DFT results

| Crystal | Symmetry | System | Method | Remark | Result |
|---|---|---|---|---|---|
| ScCu$_{3}$Ga$_{2}$O$_{6}$ | P$\bar{3}$m1 | - | HSE06 hybrid DFT | - | calculated smallest direct gap 3.632 eV |
| dehydroxylated pyrophyllite (Al$_{2}$Si$_{4}$O$_{11}$) | P$\bar{1}$ | - | r²SCAN+D3(BJ) | - | lowest zone-centre optic mode frequency (negative when imaginary) 80.76 cm⁻¹ |
| Ga$_{2}$BP$_{3}$ | Cmc2$_{1}$ | uniaxially strained by -1.5% along [010] | LC-ωPBE | - | calculated smallest direct gap 6.720 eV |
| CaMgAsCl | R$\bar{3}$m | - | rVV10 | - | elastic stiffness constant C$_{13}$ 27.18 GPa; elastic stiffness constant C$_{33}$ 31.97 GPa; elastic stiffness constant C$_{44}$ 28.29 GPa; VRH Poisson's ratio 0.256 |
| GaBNAs | P3m1 | - | r2SCAN meta-GGA | - | highest zone-center phonon frequency of the computed cell 861.3 cm⁻¹ |
| YMoN$_{3}$ | Ama2 | +1.5% equibiaxial strain in (010), other strain components zero | DFT (PBEsol) | without LO-TO splitting | highest Γ-point phonon frequency 903 cm⁻¹ |
| Sn$_{3}$PtS$_{6}$Se$_{2}$ | P3m1 | uniaxially strained by +1.2% along [11$\bar{2}$0] | PET-OMat-S+D3(BJ) (machine-learned potential) | - | lowest zone-centre optic mode frequency (negative when imaginary) 17.38 cm⁻¹ |
| Sn9Si | R3m | +3% biaxial strain in the (0001) plane | GFN1-xTB (tight binding) | - | lowest zone-centre optic mode frequency (negative when imaginary) 21.13 cm⁻¹ |
| RbGaBr$_{3}$ | C2/m | - | PET-OMat-S (machine-learned potential) | - | formation energy from the elements -1.38 eV atom⁻¹ |
| niobium hemicarbide | P$\bar{3}$m1 | uniaxially strained by -1.2% along [0001] | WC | - | density of states N(E) averaged over approximately E$_{F}$ ± 0.2 eV 0.492 states/eV per atom; average band velocity magnitude at E$_{F}$ 3.010 10⁵ m/s |
| Sc$_{4}$Au$_{6}$CuPd | I4mm | - | DFT-LDA | - | density of states N(E) averaged over approximately E$_{F}$ ± 0.4 eV 0.398 states/eV per atom |
| Sc$_{2}$Ru$_{2}$Al | Immm | -0.8% biaxial strain parallel to (001) | PET-OMat-S (machine-learned potential) | - | average volume per atom 17.7 Å³ per atom |
| Bi$_{3}$SbS$_{4}$Te$_{2}$ | Pm | - | r²SCAN+D3(BJ) | - | bulk modulus 32 GPa |
| YScZnAg | P4mm | - | SCAN+rVV10 | - | density of states N(E) averaged over approximately E$_{F}$ ± 0.2 eV 0.709 states/eV per atom; average band velocity magnitude at E$_{F}$ 3.564 10⁵ m/s |
| BaMg$_{6}$In$_{2}$ | P4/mmm | - | DFT (PBEsol) | - | lowest zone-centre optic mode frequency (negative when imaginary) 64.56 cm⁻¹ |
| Pb3ZnSTe2Se | Pm | +2.4% uniaxial strain along [001] | HSE06 hybrid DFT | - | calculated energy gap 1.26 eV |